Calculated properties

When an H atom (neighbours Ga at 1.61 Å (which has 3 O), Ga at 1.79 Å (4 O); nearest O at 2.48 and 2.49 Å) at an O vacancy holding one H (charge 0; as H on metal; the missing O was bonded to 2 Ga and 1 Zn; nearest metals In at 1.9 Å, Zn at 2.2 Å, Ga at 2.7 Å, In at 3.0 Å and Ga at 3.1 Å) in amorphous indium gallium zinc oxide with an atomic ratio of In:Ga:Zn = 1:1:2 is calculated with r²SCAN (remark: a learned potential made the glass; it may ionize in a larger cell; this form is never the stable one in HSE06), the net s spin on the atom (in its PAW sphere) is 0.001 electrons.
When the reaction O-H* + HfCl4 → O-HfCl3* + HCl at a full inhibitor layer of butylamine (bound by BuNH2 + OH* → C4H10N* + H2O; 4.2 per nm²), less one molecule per cell, on a-HfO2 with an OH site density of 6.7 sites/nm² (1.19 nm² supercell, gas pressure 10 Pa) is calculated with transition-state theory on HSE06-D3(BJ)//r²SCAN+rVV10 (remark: not checked against measurements; an unconfirmed saddle; one patch of a glass that a learned potential made; with estimated vibrations), the Arrhenius activation energy of the reaction from the adsorbed state (250 °C) is 1.14 eV, the log10 of the rate constant of the reaction from the adsorbed state in s⁻¹ (250 °C) is 2.2, the log10 of the reverse rate constant in s⁻¹ (250 °C) is 11.6 and the log10 of the reaction probability per collision (250 °C) is 0.0.